1. S7 Sn1 Sr3 Te1 (space group R3c): r2SCANh volume 31.8 Å³/atom
2. Be5 H12 K2 (space group P1): r²SCAN volume 10.8 Å³/atom